Simulation summary

compound & symmetry & functional & net magnetization [Bohr magnetons per atom] \\
\hline
LaRh2Ir3 & P6/mmm & r²SCAN & 0.00 \\
orthorhombic La2InGa2 & No. 55 & r²SCAN & 0.00 \\
cubic Li2RhGe & No. 216 & PBE & 0.00 \\
tetragonal Rb4ScCr2F12 & No. 109 & HSE06 & 0.00 \\
monoclinic HgTe & No. 13 & r²SCAN & 0.00 \\
EuGdLuO4 & Pmc21 & r²SCAN & 0.00 \\
triclinic PbHgF8 & No. 2 & r²SCAN & 0.00 \\
CuCrO4 & P6422 & r²SCAN & 0.00 \\